Calculated properties

| compound | symmetry | case | theory | result |
|---|---|---|---|---|
| BaCd2Sb2 | P-3m1 | - | DFT (r2SCAN) | κ_lat along the a axis at 300 K from the phonon Boltzmann equation in r2SCAN 2.96 W/(m·K); κ_L along b at 300 K (r2SCAN, phonon BTE) 2.96 W/(m·K); phonon thermal conductivity along the c axis at 300 K from r2SCAN Boltzmann transport calculations 1.70 W/(m·K); phonon MFP at 50% of cumulative κ_L at 300 K from the Boltzmann transport equation with r2SCAN 47.4 nm; directionally averaged lattice thermal conductivity κ_l at 300 K for a monoisotopic composition (Peierls–Boltzmann equation, r2SCAN) 2.55 W/(m·K); proportion of heat-carrying phonon scattering due to four-phonon interactions in an r2SCAN BTE calculation at 300 K 10.9 % |
| rhombohedral Ag3Au3Ge4Si6P12 | R3m | temperature: 900, bands: hse06, carriers: holes, doping: 19 | perturbation theory (r2SCAN) | ε_∞ (AMSET input) 18.1 |
| tetragonal Rb2VF4 | I4/mmm | temperature: 300 | Boltzmann equation in PET-OMat, on a structure that the potential relaxed and DFT didn't | relative weight of the Wigner coherence term in κ_lat at 300 K (BTE with an ML interatomic potential) 12.00 %; Γ_4ph/Γ_total of heat-carrying modes (300 K, BTE, ML potential) 17.0 %; phonon mean free path at 50% cumulative lattice thermal conductivity at 300 K (BTE, machine-learning potential) 4.7 nm; lattice thermal conductivity along the a axis at 300 K from the Boltzmann transport equation with a machine learning interatomic potential 1.98 W/(m·K); phononic thermal conductivity κ_ph parallel to the crystallographic b axis at 300 K from the BTE with a machine learning potential (MLP) 1.98 W/(m·K); κ_L,c(300 K) from MLIP + phonon BTE 1.06 W/(m·K) |
| orthorhombic Y4Te3I | Cmmm | - | r2SCAN+rVV10 | average volume per atom 29.7 Å³ per atom |
| orthorhombic CuMg5O6 | Pmma | - | r2SCAN+U | enthalpy of formation -2.66 eV per atom |
| rhombohedral KSc3Te4 | R-3m | - | DFT (r2SCAN) | magnetic moment per atom 0.00 μB/atom |
| rhombohedral La4In3 | R-3 | - | DFT-PBEsol | enthalpy of formation -0.45 eV per atom |
| tetragonal V2MoO6 | P42/mnm | - | DFT (r2SCAN) | crystal density 5.26 g/cm³; E_hull (compound itself excluded from the hull) 18 meV/atom; E_coh 6.01 eV per atom |
| monoclinic Ba3Se4 | C2/m | - | r2SCAN+rVV10 | crystal density 4.86 g/cm³; E_hull (compound itself excluded from the hull) 87 meV/atom; E_coh 4.48 eV per atom |
| monoclinic RuN3F2 | C2/m | (001) face | r2SCAN+rVV10 | E_surf 0.06 J/m^2 |
| tetragonal AgZn2AlTe4 | I-42m | - | DFT (r2SCAN) | average volume per atom 29.6 Å³ per atom |
| tetragonal CuHgZnGaTe4 | I-4 | - | hybrid DFT (HSE06) | enthalpy of formation -0.43 eV per atom |
| orthorhombic ZnInSbTe | Pca21 | - | DFT (r2SCAN) | average volume per atom 31.9 Å³ per atom |
| orthorhombic Ac3NbO7 | Cmm2 | - | DFT (r2SCAN) | crystal density 7.99 g/cm³; E_hull (compound itself excluded from the hull) 27 meV/atom; E_coh 6.85 eV per atom |
| monoclinic ordered HgAs0.5P1.5 | P21 | temperature: 600, bands: hse06, carriers: holes, doping: 19 | r2SCAN's bands fitted to HSE06's (with spin-orbit coupling) | E_g of the adopted band structure in HSE06 with spin-orbit interaction 1.54 eV |
| orthorhombic CdO2 | Cmce | - | DFT (r2SCAN) | enthalpy of formation -0.55 eV per atom |